At the PBEsol level, Be-doped layered hexagonal ZnO (25% of cation sites, layers held flat) (epitaxial constraint: wurtzite-phase (0001), biaxial strain -2%, single quasirandom configuration, Zn36Be12O48) (remark: not checked against measurements) shows a ΔE relative to the wurtzite film of 275.5 meV per formula unit.
At the r2SCAN+rVV10 level, Y-doped layered hexagonal Al0.67Sc0.33N (16.7% of cation sites, layers held flat) (epitaxial constraint: wurtzite-phase (0001), biaxial strain -1%, single quasirandom configuration, Al24Sc16Y8N48) (remark: not checked against measurements) shows a ΔE relative to the wurtzite film of 224.6 meV per formula unit.
At the PBEsol level, calcium and hafnium co-doped GaN, hexagonal BN-like polymorph with planarity enforced, 16.7% and 16.7% of cation sites respectively (epitaxial constraint: wurtzite-phase (0001), biaxial strain -2%, single quasirandom configuration, Ga32Ca8Hf8N48) (remark: not checked against measurements) shows a ΔE relative to the wurtzite film of 393.3 meV per formula unit.
At the r2SCAN+rVV10 level, Cd-doped layered hexagonal ZnO (25% of cation sites, layers held flat) (epitaxial constraint: wurtzite-phase (0001), biaxial strain +1%, single quasirandom configuration, Zn36Cd12O48) (remark: not checked against measurements) shows a ΔE relative to the wurtzite film of 177.7 meV per formula unit.
At the r2SCAN+rVV10 level, magnesium and hafnium co-doped AlN, hexagonal BN-like polymorph with planarity enforced, 8.33% and 8.33% of cation sites respectively (epitaxial constraint: wurtzite-phase (0001), biaxial strain +2%, single quasirandom configuration, Al40Mg4Hf4N48) (remark: not checked against measurements) shows a ΔE relative to the wurtzite film of 191.3 meV per formula unit.
At the LDA level, magnesium and zirconium co-doped AlN, hexagonal BN-like polymorph with planarity enforced, 8.33% and 8.33% of cation sites respectively (epitaxial constraint: wurtzite-phase (0001), biaxial strain 0%, single quasirandom configuration, Al40Mg4Zr4N48) (remark: not checked against measurements) shows a ΔE relative to the wurtzite film of 290.7 meV per formula unit.
At the LDA level, Y-doped layered hexagonal AlN (8.33% of cation sites, layers held flat) (epitaxial constraint: wurtzite-phase (0001), biaxial strain 0%, single quasirandom configuration, Al44Y4N48) (remark: not checked against measurements) shows a ΔE relative to the wurtzite film of 374.9 meV per formula unit.
At the HSE06 on r2SCAN+rVV10 geometries level, magnesium and titanium co-doped AlN, hexagonal BN-like polymorph with planarity enforced, 8.33% and 8.33% of cation sites respectively (epitaxial constraint: wurtzite-phase (0001), biaxial strain +1%, single quasirandom configuration, Al40Mg4Ti4N48) (remark: not checked against measurements) shows a ΔE relative to the wurtzite film of 246.7 meV per formula unit.
According to r2SCAN+rVV10, layered hexagonal (held flat) GaN with In on 16.7% of the cation sites (clamped to the wurtzite phase's (0001) plane at +1% biaxial strain, one quasi-random Ga40In8N48 cell) (remark: not checked against measurements) has a ΔE relative to the wurtzite film of 503.6 meV per formula unit.
At the LDA level, layered hexagonal (held flat) ZnO with Be on 8.33% of the cation sites (clamped to the wurtzite phase's (0001) plane at 0% biaxial strain, one quasi-random Zn44Be4O48 cell) (remark: not checked against measurements) shows a ΔE relative to the wurtzite film of 263.7 meV per formula unit.
According to PBEsol, Cd-doped layered hexagonal ZnO (8.33% of cation sites, layers held flat) (epitaxial constraint: wurtzite-phase (0001), biaxial strain +2%, single quasirandom configuration, Zn44Cd4O48) (remark: not checked against measurements) has a ΔE relative to the wurtzite film of 152.2 meV per formula unit.
At the HSE06 on r2SCAN+rVV10 geometries level, zinc and hafnium co-doped AlN, hexagonal BN-like polymorph with planarity enforced, 8.33% and 8.33% of cation sites respectively (epitaxial constraint: wurtzite-phase (0001), biaxial strain +3%, single quasirandom configuration, Al40Zn4Hf4N48) (remark: not checked against measurements) shows a ΔE relative to the wurtzite film of 172.8 meV per formula unit.